Simulation summary

Calculations on LaNi4Al6 (P-6m2) with r2SCAN meta-GGA yield an ε2^inter(0.5 eV) of 106, an ε2^inter(0.75 eV) of 53, an ε2^inter(1 eV) of 25, an ε2^inter(1.25 eV) of 26, an ε2^inter(1.5 eV) of 22 and an ε2^inter(2 eV) of 19.

Calculations on CeNi2B2C (I4/mmm) with r2SCAN meta-GGA yield an ε2^inter(0.5 eV) of 45, an ε2^inter(0.75 eV) of 23, an ε2^inter(1 eV) of 21, an ε2^inter(1.25 eV) of 18, an ε2^inter(1.5 eV) of 18 and an ε2^inter(2 eV) of 22.

With r2SCAN+rVV10, we obtain for ZrPdTe3 (P2_1/m, monoclinic) an ε2^inter(3 eV) of 9.5 and an ε2^inter(5 eV) of 7.3.

With r2SCAN meta-GGA, we obtain for Sr2Pt6BAs (I4mm) an ε2^inter(0.5 eV) of 33, an ε2^inter(0.75 eV) of 36, an ε2^inter(1 eV) of 27, an ε2^inter(1.25 eV) of 27, an ε2^inter(1.5 eV) of 28 and an ε2^inter(2 eV) of 23.

With r2SCAN meta-GGA, we obtain for SrPd3P (Cm) an ε2^inter(3 eV) of 10 and an ε2^inter(5 eV) of 4.2.

With r2SCAN meta-GGA, we obtain for AuAgPd4 (Cmmm, orthorhombic) an ε2^inter(0.5 eV) of 71, an ε2^inter(0.75 eV) of 52, an ε2^inter(1 eV) of 39, an ε2^inter(1.25 eV) of 28, an ε2^inter(1.5 eV) of 24 and an ε2^inter(2 eV) of 16.

Calculations on Bi3Sn2In2 (Cmmm, orthorhombic) with r2SCAN+rVV10 yield an ε2^inter(3 eV) of 6.3 and an ε2^inter(5 eV) of 3.0.

Calculations on Ni5InTe (P4/mmm) with r2SCAN meta-GGA yield an ε2^inter(3 eV) of 7.8 and an ε2^inter(5 eV) of 7.3.